Task: estimate the LDA result for ordered IrAl0.5Ga0.5 [P4/mmm, tetragonal] (remark: doubtful: the cell and its end members may not have kept one structure).
Answer: energy of mixing from IrGa and IrAl in the Pm-3m structure 10.55 meV/atom